Sc$_{3}$VO$_{6}$ (scandium vanadium oxide) (space group R$\bar{3}$, #148), start: r²SCAN / spin-polarised G₀W₀@r2SCAN (with r2SCAN+U's spin-orbit coupling added) / spin–orbit-corrected G₀W₀(r²SCAN) bandgap: 2.24 eV / conduction band edge spin splitting (r2SCAN+G0W0 with SOC): 0.92 eV / energy of the lowest unoccupied d level above the conduction band minimum (G0W0 on r2SCAN, with SOC): 0.00 eV
TiNi$_{4}$GeO$_{8}$ (space group F$\bar{4}$3m, #216), start: r²SCAN / spin-polarised G₀W₀@r2SCAN (with r2SCAN+U's spin-orbit coupling added) / spin–orbit-corrected G₀W₀(r²SCAN) bandgap: 3.76 eV / conduction band edge spin splitting (r2SCAN+G0W0 with SOC): 0.00 eV / energy of the lowest unoccupied d level above the conduction band minimum (G0W0 on r2SCAN, with SOC): 0.19 eV
AgCr$_{3}$O$_{8}$ (silver chromium oxide) (space group C2/m, #12), start: r²SCAN / spin-polarised G₀W₀@r2SCAN (with r2SCAN+U's spin-orbit coupling added) / spin–orbit-corrected G₀W₀(r²SCAN) bandgap: 2.15 eV / conduction band edge spin splitting (r2SCAN+G0W0 with SOC): 0.00 eV / energy of the lowest unoccupied d level above the conduction band minimum (G0W0 on r2SCAN, with SOC): 0.00 eV
NbSiO4 (space group I41/amd), start: r²SCAN / spin-polarised G₀W₀@r2SCAN (with r2SCAN+U's spin-orbit coupling added) / spin–orbit-corrected G₀W₀(r²SCAN) bandgap: 2.33 eV / conduction band edge spin splitting (r2SCAN+G0W0 with SOC): 0.00 eV / energy of the lowest unoccupied d level above the conduction band minimum (G0W0 on r2SCAN, with SOC): 0.00 eV